Q: What does LDA (VWN) give for BiSbSe3 (space group R3m)?
A: The theoretical band gap is 0.00 eV.

Q: What does DFT-PBEsol give for the (0001) surface of MoSnSi (space group P3212) (11.7 Å film)?
A: The mean distance to the nearest neighbour is 2.583 Å, the distance between the film's outermost nuclei is 9.984 Å and the shortest distance between two atoms is 2.452 Å.